Crystal	Symmetry	Theory	Result
Ba2InAsTe5	Cmc21	r2SCAN+rVV10	mean Bader effective charge Q$_{B}$ of Ba 1.40 e; mean Bader effective charge Q$_{B}$ of In 0.80 e; mean Bader effective charge Q$_{B}$ of As 0.27 e; mean Bader effective charge Q$_{B}$ of Te -0.77 e
Ti$_{2}$P	P$\bar{6}$2m	r²SCAN	mean Bader effective charge Q$_{B}$ of Ti 1.08 e; mean Bader effective charge Q$_{B}$ of P -2.16 e
BaSr$_{7}$Cu$_{3}$Co$_{5}$O$_{24}$	Cm	r2SCAN+U	mean Bader effective charge Q$_{B}$ of Ba 1.58 e; mean Bader effective charge Q$_{B}$ of Sr 1.64 e; mean Bader effective charge Q$_{B}$ of Cu 1.42 e; mean Bader effective charge Q$_{B}$ of Co 1.74 e; mean Bader effective charge Q$_{B}$ of O -1.08 e
Y$_{5}$Ge$_{2}$Bi	I4/mcm	r²SCAN	mean Bader effective charge Q$_{B}$ of Y 1.37 e; mean Bader effective charge Q$_{B}$ of Ge -2.21 e; mean Bader effective charge Q$_{B}$ of Bi -2.11 e
Hf$_{2}$TiSe$_{6}$	C2/m	r2SCAN+rVV10	mean Bader effective charge Q$_{B}$ of Hf 2.07 e; mean Bader effective charge Q$_{B}$ of Ti 1.75 e; mean Bader effective charge Q$_{B}$ of Se -0.98 e
C$_{18}$H$_{11}$BrN$_{3}$O$_{4}$Re	P$\bar{1}$	r2SCAN+rVV10	mean Bader effective charge Q$_{B}$ of Re 1.49 e; mean Bader effective charge Q$_{B}$ of C 0.35 e; mean Bader effective charge Q$_{B}$ of O -1.21 e; mean Bader effective charge Q$_{B}$ of N -1.31 e; mean Bader effective charge Q$_{B}$ of H 0.14 e; mean Bader effective charge Q$_{B}$ of Br -0.62 e
TiFe$_{2}$Ir	F$\bar{4}$3m	r²SCAN	mean Bader effective charge Q$_{B}$ of Ti 1.47 e; mean Bader effective charge Q$_{B}$ of Fe 0.13 e; mean Bader effective charge Q$_{B}$ of Ir -1.73 e
BaCaFeSe$_{3}$	Cmcm	r2SCAN+rVV10	mean Bader effective charge Q$_{B}$ of Ba 1.46 e; mean Bader effective charge Q$_{B}$ of Ca 1.48 e; mean Bader effective charge Q$_{B}$ of Fe 0.83 e; mean Bader effective charge Q$_{B}$ of Se -1.26 e
Mg$_{2}$WMoN$_{4}$	P$\bar{6}$m2	r²SCAN	mean Bader effective charge Q$_{B}$ of Mg 1.73 e; mean Bader effective charge Q$_{B}$ of W 1.86 e; mean Bader effective charge Q$_{B}$ of Mo 1.71 e; mean Bader effective charge Q$_{B}$ of N -1.75 e
LaMgPd$_{4}$Zn$_{2}$	R$\bar{3}$m	r²SCAN	mean Bader effective charge Q$_{B}$ of La 1.54 e; mean Bader effective charge Q$_{B}$ of Mg 1.60 e; mean Bader effective charge Q$_{B}$ of Pd -0.91 e; mean Bader effective charge Q$_{B}$ of Zn 0.25 e
CuZnGaF6	P-31c	r²SCAN	mean Bader effective charge Q$_{B}$ of Cu 0.88 e; mean Bader effective charge Q$_{B}$ of Zn 1.51 e; mean Bader effective charge Q$_{B}$ of Ga 2.18 e; mean Bader effective charge Q$_{B}$ of F -0.76 e
Ac3SbN2	Cmcm	r2SCAN+rVV10	mean Bader effective charge Q$_{B}$ of Ac 1.83 e; mean Bader effective charge Q$_{B}$ of Sb -1.85 e; mean Bader effective charge Q$_{B}$ of N -1.82 e
YCo$_{2}$SnC	Cmcm	r²SCAN	mean Bader effective charge Q$_{B}$ of Y 1.84 e; mean Bader effective charge Q$_{B}$ of Co -0.20 e; mean Bader effective charge Q$_{B}$ of Sn -0.20 e; mean Bader effective charge Q$_{B}$ of C -1.24 e
Ru5GeSi4	P4/mmm	r²SCAN	mean Bader effective charge Q$_{B}$ of Ru -0.69 e; mean Bader effective charge Q$_{B}$ of Ge 0.38 e; mean Bader effective charge Q$_{B}$ of Si 0.77 e
Cu$_{2}$Sn	Fd$\bar{3}$m	r²SCAN	mean Bader effective charge Q$_{B}$ of Cu -0.12 e; mean Bader effective charge Q$_{B}$ of Sn 0.25 e
Ac$_{2}$PaNpN$_{6}$	P2$_{1}$/c	r²SCAN	mean Bader effective charge Q$_{B}$ of Ac 2.11 e; mean Bader effective charge Q$_{B}$ of Pa 2.53 e; mean Bader effective charge Q$_{B}$ of Np 2.42 e; mean Bader effective charge Q$_{B}$ of N -1.53 e
WAlGe	P3$_{2}$12	r²SCAN	mean Bader effective charge Q$_{B}$ of W -0.89 e; mean Bader effective charge Q$_{B}$ of Al 1.76 e; mean Bader effective charge Q$_{B}$ of Ge -0.86 e
chloraluminite (AlCl₃·6H₂O)	-	r2SCAN+rVV10	mean Bader effective charge Q$_{B}$ of Al 2.62 e; mean Bader effective charge Q$_{B}$ of O -1.35 e; mean Bader effective charge Q$_{B}$ of H 0.64 e; mean Bader effective charge Q$_{B}$ of Cl -0.73 e
Ba$_{12}$SrPd$_{7}$	R$\bar{3}$	r²SCAN	mean Bader effective charge Q$_{B}$ of Ba 0.81 e; mean Bader effective charge Q$_{B}$ of Sr 1.33 e; mean Bader effective charge Q$_{B}$ of Pd -1.58 e
RbTlGeSeS$_{2}$	C2/m	r2SCAN+rVV10	mean Bader effective charge Q$_{B}$ of Rb 0.83 e; mean Bader effective charge Q$_{B}$ of Tl 0.58 e; mean Bader effective charge Q$_{B}$ of Ge 1.29 e; mean Bader effective charge Q$_{B}$ of Se -0.81 e; mean Bader effective charge Q$_{B}$ of S -0.95 e
CsVS$_{2}$	C2/c	r2SCAN+rVV10	mean Bader effective charge Q$_{B}$ of Cs 0.82 e; mean Bader effective charge Q$_{B}$ of V 1.36 e; mean Bader effective charge Q$_{B}$ of S -1.09 e
C$_{6}$H$_{16}$Cu$_{2}$N$_{2}$O$_{12}$	P$\bar{1}$	r2SCAN+rVV10	mean Bader effective charge Q$_{B}$ of N -1.32 e; mean Bader effective charge Q$_{B}$ of H 0.50 e; mean Bader effective charge Q$_{B}$ of Cu 1.22 e; mean Bader effective charge Q$_{B}$ of C 1.20 e; mean Bader effective charge Q$_{B}$ of O -1.26 e
Zr$_{2}$Ru$_{5}$InB$_{2}$	P4/mbm	r²SCAN	mean Bader effective charge Q$_{B}$ of Zr 1.71 e; mean Bader effective charge Q$_{B}$ of Ru -0.62 e; mean Bader effective charge Q$_{B}$ of In 0.32 e; mean Bader effective charge Q$_{B}$ of B -0.32 e
CaCu2Zn2	I4/mmm	r²SCAN	mean Bader effective charge Q$_{B}$ of Ca 1.41 e; mean Bader effective charge Q$_{B}$ of Cu -0.62 e; mean Bader effective charge Q$_{B}$ of Zn -0.09 e